[BEEF-vdW] MnCu2Al Heusler alloy, Si at the Al position (Si(Al)), 12.5% Si doping: density of states within about 0.4 eV of the Fermi level = 0.363 states/eV per atom, spin polarisation near the Fermi level = -14.83 %, net spin moment of the cell = 28.61 μB, largest spin moment on one atom = 3.531 μB
[SOGGA] Co3PdNi3 [R3, rhombohedral], neutral Pd antisite on the Co site (Pd(Co)), 28-atom host supercell, chemical potentials taken from the elemental phases (remark: doubtful: it includes the strain energy of another functional's geometry): formation energy = -0.05 eV
[DFT-r2SCAN] Y4SnC2Bi [P-6m2], neutral C vacancy, 32-atom cell: mean outward shift of the defect site's first shell of neighbours = 0.091 Å, largest shift of a host atom = 0.206 Å
[DFT-r2SCAN] beta-cobalt pyroarsenate: largest spin moment on one atom = 2.676 μB
[HISS] Ti3AgS6 [P-31c], neutral Ag-on-Ti antisite (site 1 of 2), 40-atom cell: density of states within about 0.4 eV of the Fermi level = 0.352 states/eV per atom
[DFT-PBEsol] Sc6As2PSb3 [C2/m, monoclinic]: longitudinal speed of sound in a polycrystal = 5.268 km/s, transverse speed of sound in a polycrystal = 2.963 km/s, elastic Debye temperature = 352.0 K
[DFT-r2SCAN] SrRuAgP (100) [P4/nmm, tetragonal], 7.9 Å thick film: mean distance to the nearest neighbour = 2.617 Å, distance between the film's outermost nuclei = 6.185 Å, shortest distance between two atoms = 2.271 Å
[DFT-r2SCAN] ZrTi2N3 [P-3m1], P substituting for N (site 4 of 4), 1 in 24: substitution energy = 4.35 eV